Calculations on gaseous Ru(CO)3(N2) (name: tricarbonyl(dinitrogen)ruthenium) with binary-encounter-Bethe (BEB) theory on Hartree-Fock orbitals with an ωB97M-V threshold (remark: not checked against measurements; Hartree-Fock's electronic state may differ from DFT's) yield a maximum of the total ionization cross section σ_ion(E) for electron collisions of 15.7 Å² and an electron energy at the peak of the ionisation cross section of 92 eV.
Calculations on gaseous Rh(CO)(NO)⁺ (cation of: carbonyl(nitrosyl)rhodium) with ωB97M-V//ωB97X-D3(BJ) yield a ground-state multiplicity of 2.
Calculations on the reaction Hf(MeCp)2Me2 → Hf(MeCp)2Me* + Me* (Hf(MeCp)2Me2 = dimethylbis(methylcyclopentadienyl)hafnium) on hydroxylated (-111) surface of monoclinic ZrO2, with 4.5 bridging OH groups per nm² (cell footprint 1.33 nm²) with optB88-vdW//r2SCAN+rVV10 (remark: r2SCAN+rVV10 missed its lab check on barriers) yield a reaction barrier from the adsorbed state of 0.63 eV and an ETS − E(separated reactants) of -0.58 eV.
Calculations on Mo at the Σ9 (221)[1-10] symmetric tilt grain boundary in fcc Cu (on Cu sites, solute coverage 1.3 atoms/nm²) with DFT (LDA) (remark: the functionals differ on the solute's moment) yield a magnetic moment of the Mo solute of 0.00 Bohr magnetons.
Calculations on interstitial C near the interface of SiO2 on the polar faces of 4H-SiC (6.8 Å into the 4H-SiC from interface 1, the Si face, (0001), of 4H-SiC against SiO2, bonded to 1 C + 2 Si at charge +2, bonded to 1 C + 3 Si at charge -2) with TASK (remark: one site in one model; the same calculation in HSE06 missed its lab check) yield a (+1/0) charge transition level above the VBM of 4H-SiC of 1.44 eV, a (0/-1) charge transition level above the VBM of 4H-SiC of 2.22 eV and a (-1/-2) charge transition level above the VBM of 4H-SiC of 2.43 eV.
Calculations on a slab model of the monoclinic HfO2 (-101) surface (P21/c, free-standing, 8 cation layers) (double-sided NH3 adsorption, 1 per side per 35 Å² cell) with one-shot HSE06 on r2SCAN+rVV10 orbitals and geometries (remark: this method missed its lab check; sensitive to the arrangement of H; the k-mesh can miss a band edge) yield a bulk-referenced IP of the surface with the higher vacuum energy of 7.13 eV and a depth of the bulk valence band maximum below the lower of the two surface vacuum levels of 6.34 eV.
With PW6B95-D3(BJ)//ωB97X-D3(BJ), we obtain for gaseous ReF5 (remark: the singlet is spin-contaminated, so the true gap may be twice this; strong spin-orbit coupling is left out) a ΔE(triplet → singlet) of 34.4 kJ/mol.
Calculations on the gas-phase dissociation ZnH(OEt) → Zn(OEt) + H with ωB97M-V//ωB97X-D3(BJ) (remark: not checked against measurements) yield a BDE(0 K) of 3.49 eV.
Calculations on Co_Si in 4H-CSi in P6_3mc, No. 186 (4H polytype, charge -2, spin 3/2, on the hexagonal site of Si, about C3v symmetry, nucleus: C with 3 Si at 1.82 to 1.83 Å and 1 Co at 2.02 Å, 2.02 Å from the atom with the most spin, mean of 3 alike) with PBEsol on HSE06 geometries yield an isotropic HFCC for ¹³C of 1.10 MHz, a b(¹³C) (where A∥ = a + 2b) of 3.13 MHz and a Voronoi spin population of the atom of 0.116 electrons.
With PBE0-D3(BJ) on r2SCAN+rVV10 geometries, we obtain for the reaction P=O + H2O → P(OH)-OH of one molecule with one P=O bond in borophosphosilicate glass with three B and two P to 14 Si (modelled as Si28B6P4O75) (at one 1.45 Å bond picked for a low transition state, with the attacked P bonded to 4 O, and the double bond's O to 1 P) (remark: the same calculation in r2SCAN+rVV10 missed its lab check on reaction energies; the glass is a bond-switching model) a ΔrE relative to the infinitely separated molecule and glass, negative if exoergic of 0.37 eV.
With DFT (r2SCAN), we obtain for a Zn atom (bonded to 4 O at 1.89 to 2.40 Å) in low-density a-InGaZnO4 (ρ = 5.53 g/cm³) (no defects, quench #8) (remark: such values missed their lab check; a learned potential made the glass) a ⁶⁷Zn quadrupolar coupling constant C_Q of 41.1 MHz and an electric field gradient asymmetry parameter of 0.38.
Calculations on bond scission in SiClF* yielding SiF* + Cl* on hexagonal MoSi2(10-11) terminated by Si atoms with harmonic transition-state theory on r2SCAN+rVV10//rev-vdW-DF2 (remark: the same calculation in rev-vdW-DF2 missed its lab check on barriers; the surface itself rearranges) yield a log₁₀ of the forward rate constant kf (s⁻¹) at 200 °C of 7.7, a log₁₀ of the forward rate constant kf (s⁻¹) at 300 °C of 8.5, a log₁₀ of the forward rate constant kf (s⁻¹) at 400 °C of 9.1 and a lg(k_rev/s⁻¹) at 300 °C, site-normalised, unit coverages of 5.0.
With RPBE//rev-vdW-DF2, we obtain for the elementary step SiH3N(C(CH3)(NCH3))(CH3)* → SiH2N(C(CH3)(NCH3))(CH3)* + H* on CoSi(100) with mixed Co/Si termination (remark: it probably has a faster way to split) an activation energy (Ea) relative to the adsorbed reactant state of 0.06 eV and a transition-state energy relative to the gas-phase reactant of -0.97 eV.
With a mean-field microkinetic model on RPBE//rev-vdW-DF2 (worse than guessing on published processes), we obtain for thermal ALD of TaN on N-terminated ε-TaN(10-11) from TaF5, then NH3, then H2 (doses: 10 Pa for 2 s then 100 Pa for 10 s then 100 Pa for 10 s, with 5 s purges) (remark: this model missed its lab check; the model lacks some of a nitride's states, so a lack of growth may be false; a dose's limit may be the assumed depth at some temperatures) a bottom of the ALD process temperature window, scan of 50–400 °C of 325 °C and an upper temperature limit of the ALD window (scanned from 50 to 400 °C) of 400 °C.
Calculations on the fifth intermediate in the aqueous cleavage of the Si-N bond of Si(NH2)3-NHSi(OH)3 (a cluster model of silicon nitride) by water (helped by H3PO4) (3 further explicit waters, etchant at 1 mol/L, associative path; at this point: adduct) with B3LYP-D4/C-PCM yield a d(Si–N) for the bond to the leaving group of 1.792 Å.
With scalar-relativistic r2SCAN, we obtain for an isolated pair of neutral Al and Rb atoms (lowest electronic state found) a ΔE from the lowest to the next-lowest electronic configuration found at R = 2.6 Å of 0.37 eV and a ΔE from the lowest to the next-lowest electronic configuration found at R = 2.8 Å of 0.10 eV.